DFT-r2SCAN predicts that a neutral Ta-on-Sb antisite defect in tetragonal Pd9TaSb2 (space group P4/mmm, tetragonal) (24-atom supercell, referenced to the pure elements) has an energy of formation of 0.18 eV.
DFT-HSE06 predicts that the (1 0 0) face of tetragonal Co4ScSb2 (space group P42/mnm, tetragonal) (3.6 Å thick film) has a net magnetization of 1.10 Bohr magnetons per atom.